Computed values

With DFT-PBEsol, we obtain for Ag2CO3 (P21/m) (+1.5% shear strain between [001] and [010]) a total energy per atom referenced to zero strain of 0.211 meV atom⁻¹ and a σ_shear of 0.363 GPa.
Calculations on AlN2Nb4Zn (P-6m2) with PET-OMat-S (machine-learned potential) (remark: doubtful: it relaxed to a cell whose proportions differ from the given one's by over 8%) yield an elastic stiffness coefficient c44 of 103.1 GPa, an isotropic Poisson ratio (VRH) of 0.296, an aggregate compressional wave velocity VP of 6.079 km/s, an isotropic aggregate VS of 3.275 km/s and a Debye temperature from elastic constants of 445.8 K.
Calculations on AlGaIn3P5 (Cm) (at 4 GPa) with DFT-PBEsol yield a low-frequency dielectric constant of 12.4.
Calculations on Co2MnSe4Zn (P-42m) with revTPSS (remark: doubtful: it includes the strain energy of another functional's geometry) yield a ΔEf of -0.13 eV atom⁻¹.